DFT results

An O atom (bonded to 1 In and 3 Zn; to 1 In and 2 Zn without the defect; 3.92 Å from the defect) at interstitial H (charge -1; as a hydroxyl; nearest metals In at 2.5 Å, In at 2.6 Å, Zn at 2.6 Å, Zn at 2.7 Å and In at 2.9 Å) in amorphous phase of In-Ga-Zn-O with 5:1:6 cation stoichiometry was studied in DFT-r2SCAN (remark: such values missed their lab check; a learned potential made the glass; it may ionize in a larger cell; metals trap two of the electrons, and in HSE06 such forms are almost never as stable as charge +1; includes a lasting rearrangement of the glass), where its NQCC C_Q for ¹⁷O equals -2.85 MHz and its electric-field-gradient (EFG) asymmetry η equals 0.60.

Within PBE0-D3(BJ)//ωB97X-D3(BJ), the gas-phase dissociation CuCl(CNMe) → Cu(CNMe) + Cl (CNMe: methyl isocyanide) (remark: not checked against measurements) is found to have a ΔE_diss(0 K) of 5.19 eV.

WF3 on W(110) was studied in detailed balance with unit sticking on optB88-vdW//rev-vdW-DF2 (remark: the same calculation in rev-vdW-DF2 missed its lab check on binding energies), where its common logarithm of the desorption rate coefficient k_des in s⁻¹ at 200 °C equals -38.2, its common logarithm of the desorption rate coefficient k_des in s⁻¹ at 300 °C equals -28.4 and its common logarithm of the desorption rate coefficient k_des in s⁻¹ at 400 °C equals -21.5.

Within PBE0-D3(BJ), the gas-phase reaction PtHMe(cod) → Pt(cod) + CH4 (cod: 1,5-cyclooctadiene) is found to have an absolute value of the TS imaginary frequency of 657 cm-1, a TS Pt-H bond distance (cleaving bond) of 1.604 angstrom, a TS Pt-C bond distance (cleaving bond) of 2.148 angstrom and a length of the incipient C-H bond at the first-order saddle point of 1.394 angstrom.

the oxygen vacancy with added hydrogen near the interface between Al2O3 and (001) silicon (0.2 Å into the amorphous Al2O3 from interface 1, the upper (001) face of Si against Al2O3) was studied in TASK (remark: one site in one model; a metastable level in HSE06; the same calculation in HSE06 missed its lab check), where its ε(+1/0) − E_VBM, Si equals 0.80 eV.

the reaction B2* → 2 B* on Ir(211) was studied in optB88-vdW//rev-vdW-DF2 (remark: the same calculation in rev-vdW-DF2 missed its lab check; the saddle has no imaginary mode on a rigid slab; the barrier may be too low, as DFT didn't follow the whole path), where its energy barrier for the surface reaction from the adsorbed initial state equals 0.30 eV.

Within harmonic transition-state theory on r2SCAN+rVV10//rev-vdW-DF2, the elementary step CH3C* → CH3* + C* on the Mo/N termination of β-Mo2N(001) (remark: the same calculation in rev-vdW-DF2 missed its lab check on barriers) is found to have a log₁₀ of the forward rate constant kf (s⁻¹) at 200 °C of 5.6, a log₁₀ of the forward rate constant kf (s⁻¹) at 300 °C of 7.1, a log₁₀ of the forward rate constant kf (s⁻¹) at 400 °C of 8.1 and a lg(k_rev/s⁻¹) at 300 °C, site-normalised, unit coverages of 4.3.

Within PBE0-D3(BJ), gaseous BeEt2 is found to have a Be-L bond length (L bound through C) of 1.688 angstrom, a central Be atomic charge from intrinsic atomic orbitals of 1.39 e and a q(Be) of the central atom from Bader analysis of 1.69 e.

the gas-phase reaction Y(vinyl)3 → YH(vinyl)2 + C2H2 was studied in ωB97M-V//PBE0-D3(BJ) (remark: not checked against measurements), where its 298 K reaction enthalpy equals 193.2 kJ/mol, its ΔrG (298 K, 1 bar) equals 152 kJ/mol, its ΔrG (500 K, 1 bar) equals 123 kJ/mol and its ΔrG (700 K, 1 bar) equals 92 kJ/mol.

An interstitial H atom in 3C-SiC [F-43m] (charge state -1, free-carrier scattering neglected) was studied in r2SCAN + T-matrix and Boltzmann transport (remark: this method missed its lab check on dopants that give free carriers; the defect's scattering is probably a little low; may not be converged in the phonon mesh), where its defect density required to reduce the lattice thermal conductivity by 10% at 300 K equals 1.1e+19 cm⁻³ and its defect density required to reduce the lattice thermal conductivity by 50% at 300 K equals 3.1e+20 cm⁻³.

Within B2GP-PLYP-D3(BJ)//ωB97X-D3(BJ), the gas-phase dissociative ionization e⁻ + Si(NHtBu)2 → Si(NHtBu)⁺ + NHtBu + 2 e⁻ (remark: not checked against measurements) is found to have a 0 K thermochemical threshold energy of 10.16 eV.

Within PBEsol on rescaled r2SCAN geometries, a free-standing (100) nanofilm (thickness 0.62 nm) of Ag [Fm-3m] (3 monolayers, 300 K, transport along [001]) (remark: not checked against measurements) is found to have a ballistic conductance per unit width of 7.32 G₀/nm, a ballistic electrical conductance divided by cross-section area of 0.933 ×10¹⁵ S/m², a Sharvin conductance per unit area relative to the bulk value of 1.07 and a σ/σ_bulk in the constant relaxation time approximation with τ = τ_bulk of 0.951.

An interstitial Ni atom in zincblende AlAs (uncharged) was studied in r2SCAN + T-matrix and Boltzmann transport (remark: this method missed its lab check), where its phonon thermal conductivity at 300 K and a defect density of 1 × 10¹⁷ cm⁻³ equals 100 W m⁻¹ K⁻¹, its lattice thermal conductivity (LTC) with 1 × 10^18 defects/cm^3 at T = 300 K equals 96.9 W m⁻¹ K⁻¹, its lattice thermal conductivity (LTC) with 1 × 10^19 defects/cm^3 at T = 300 K equals 76.9 W m⁻¹ K⁻¹, its lattice thermal conductivity κL (300 K, 1e20 defects/cm³) equals 36.9 W m⁻¹ K⁻¹ and its lattice part of the thermal conductivity at 300 K with 1 × 10²¹ defects per cm³ equals 14.4 W m⁻¹ K⁻¹.

Within r2SCAN on r2SCAN+rVV10 geometries, a C atom (in C3H9HfNO; bonded to 2 H, N and C) of the adsorbed product of the step (O)2Hf(NEtMe)2* + H2O → (O)2Hf(NEtMe)(OH)* + HNEtMe (earlier: Hf(NEtMe)4 binds at O-H and loses NEtMe as HNEtMe, then the grafted group loses NEtMe as HNEtMe to another O-H) on amorphous SiO2 surface at a coverage of 4.1 OH per nm² (adsorption density 0.69 nm⁻²) (remark: one small patch, and a learned potential made the glass; the surface is metastable, as it has a lower form; the product may have lower forms) is found to have a ground-state partial charge on C from Bader analysis of 0.38 e, a Bader charge of C with the core hole (hole charge included) of -0.75 e and a Bader electron gain ΔN of the adsorbate in response to core ionization (overestimates the transferred charge) of 0.10.

An O atom (bonded to 3 In at 2.05 to 2.11 Å) in low-density non-crystalline InGaZnO4 (mass density 5.53 g/cm³) (sample 3, generated by quenching, no defect introduced) was studied in HSE06 on r2SCAN geometries (remark: such values missed their lab check; a learned potential made the glass), where its NQCC C_Q for ¹⁷O equals 5.38 MHz.

SnO2 (P42/mnm) with Sb on 3.12% of the Sn sites (8.6×10²⁰ cm⁻³) (periodic array of neutral dopants, at the undoped r2SCAN lattice, no spin-orbit coupling) was studied in LAK on r2SCAN geometries (remark: the same calculation in HSE06 missed its lab check), where its optical bandgap increase with EF raised rigidly in the undoped host bands to give the same electron count equals 1.238 eV, its Drude effective mass of the dopant-free host with as many conduction electrons, modelled with rigid bands equals 0.381 m0 and its bare plasma frequency ωp of the pristine host under rigid-band n-type doping to the same carrier density equals 1.77 eV.